Simulation summary

According to r2SCAN+rVV10, a shorted metal-ferroelectric-metal structure of Pca2_1 Hf0.5Zr0.5O2(001) with Ru(0001) as top and bottom electrodes (8 cation planes thick, ordered alloy, hcp Ru strained to fit the film, abrupt single-domain model, polarization counted from cubic fluorite, polarized from bottom to top, with one O vacancy in the outermost layer at the top interface, one per 79 Å², neutral cell, planes counted from the interface that the polarization points away from) (remark: not checked against measurements; the electrode is strained by up to 5.9%) has a layer-resolved density of states at E_F for cation layer 1 of 0.060 per eV per cation, a layer-resolved density of states at E_F for cation layer 2 of 0.0033 per eV per cation, a layer-resolved density of states at E_F for cation layer 3 of 0.00021 per eV per cation, a layer-resolved density of states at E_F for cation layer 4 of 1.9e-05 per eV per cation, a layer-resolved density of states at E_F for cation layer 5 of 5.5e-05 per eV per cation and a layer-resolved density of states at E_F for cation layer 6 of 0.00063 per eV per cation.
According to r2SCAN+rVV10, (0001)-oriented wurtzite AlN between shorted (111)-oriented niobium electrodes (8 cation planes thick, bcc Nb strained to fit the film, abrupt single-domain model, planes counted from the interface that the polarization points away from) (remark: not checked against measurements; an electrode reconstructed) has a layer-resolved density of states at E_F for cation layer 1 of 0.0071 per eV per cation, a layer-resolved density of states at E_F for cation layer 2 of 0.00077 per eV per cation, a layer-resolved density of states at E_F for cation layer 3 of 8.1e-05 per eV per cation, a layer-resolved density of states at E_F for cation layer 4 of 1.6e-05 per eV per cation, a layer-resolved density of states at E_F for cation layer 5 of 6.3e-05 per eV per cation and a layer-resolved density of states at E_F for cation layer 6 of 0.00037 per eV per cation.
At the r2SCAN+rVV10 level, a shorted capacitor of polar (Pca21) Hf0.5Zr0.5O2 (001) between W(110) electrodes (8 cation planes thick, ordered alloy, bcc W strained to fit the film, abrupt single-domain model, polarization counted from cubic fluorite, with Hf in place of all the outermost cations at its top interface, polarized away from the top interface, planes counted from the interface that the polarization points away from) (remark: not checked against measurements) shows a layer-resolved density of states at E_F for cation layer 1 of 0.10 per eV per cation, a layer-resolved density of states at E_F for cation layer 2 of 0.0048 per eV per cation, a layer-resolved density of states at E_F for cation layer 3 of 0.00025 per eV per cation, a layer-resolved density of states at E_F for cation layer 4 of 1.9e-05 per eV per cation, a layer-resolved density of states at E_F for cation layer 5 of 4.8e-05 per eV per cation and a layer-resolved density of states at E_F for cation layer 6 of 0.00056 per eV per cation.
At the r2SCAN+rVV10 level, a shorted capacitor of tetragonal (P4mm) PbTiO3 (001) on SrO-ended SrRuO3(001) and under Pt(001) (17 cation planes thick, ending in TiO2, cubic perovskite SrRuO3 and fcc Pt strained to fit the film, abrupt single-domain model, polarized away from the top interface, planes counted from the interface that the polarization points away from) (remark: not checked against measurements) shows a layer-resolved density of states at E_F for cation layer 1 of 0.054 per eV per cation, a layer-resolved density of states at E_F for cation layer 2 of 0.0054 per eV per cation, a layer-resolved density of states at E_F for cation layer 3 of 0.0027 per eV per cation, a layer-resolved density of states at E_F for cation layer 4 of 0.00011 per eV per cation, a layer-resolved density of states at E_F for cation layer 5 of 9.3e-05 per eV per cation and a layer-resolved density of states at E_F for cation layer 6 of 1.1e-05 per eV per cation.
At the r2SCAN+rVV10 level, a shorted capacitor of polar (Pca21) ZrO2 (001) between Mo(110) electrodes (8 cation planes thick, bcc Mo strained to fit the film, abrupt single-domain model, polarization counted from cubic fluorite, with 1 O removed for each outermost cation at its top interface, polarized away from the top interface, planes counted from the interface that the polarization points away from) (remark: not checked against measurements) shows a layer-resolved density of states at E_F for cation layer 1 of 0.26 per eV per cation, a layer-resolved density of states at E_F for cation layer 2 of 0.017 per eV per cation, a layer-resolved density of states at E_F for cation layer 3 of 0.0015 per eV per cation, a layer-resolved density of states at E_F for cation layer 4 of 0.00011 per eV per cation, a layer-resolved density of states at E_F for cation layer 5 of 5.6e-05 per eV per cation and a layer-resolved density of states at E_F for cation layer 6 of 0.00060 per eV per cation.